Simulation summary

We ran HISS on ordered Cd0.5Hg0.5S(100) surface (space group No. 115) (film thickness 18.6 Å) and found that its calculated direct gap E_g,dir is 1.892 eV.

We ran HSE06 on the (100) surface of In3Ga2P5 (space group I-4m2) (8.0 Å film) and found that its calculated direct gap E_g,dir is 2.150 eV.